First-principles data

Task: estimate the DFT (r2SCAN) result for the silicon-III (110) surface (hydrogen-terminated film, 4.7 Å thick).
Answer: surface energy relative to the bulk and H2 molecules 0.014 J/m²

Task: estimate the revPBE result for the SiGe (100) surface (Iba2) (hydrogen-terminated film, 10.2 Å thick) (remark: doubtful: it includes the strain energy of another functional's geometry).
Answer: surface energy relative to the bulk and H2 molecules 0.217 J/m²

Q: What does DFT-LDA give for the germanium (001) surface (P4_32_12) (hydrogen-terminated film, 7.0 Å thick) (remark: doubtful: it includes the strain energy of another functional's geometry)?
A: The surface energy relative to the bulk and H2 molecules is 0.207 J/m².

Task: estimate the DFT (PBE) result for the 2H-silicon carbide (10-10) surface (hydrogen-terminated film, 13.4 Å thick).
Answer: surface energy relative to the bulk and H2 molecules -0.046 J/m²